First-principles data

At the r2SCAN+rVV10 level, P6/mmm SrPd₅(101̄0) covered by Pm3̄m BaMoO₃(110) shows an interfacial work of separation of 1.43 J m-2, a minimum atom–atom distance between film and substrate of 2.15 Å and a CPD of -1.90 eV.

At the r2SCAN+rVV10 level, Fd-3m ZnGa2O4(111) on 6H SiC(0001)A, fit 2 shows an interfacial work of separation of 6.11 J m-2, a minimum atom–atom distance between film and substrate of 1.71 Å and an interfacial dipole of -1.93 eV.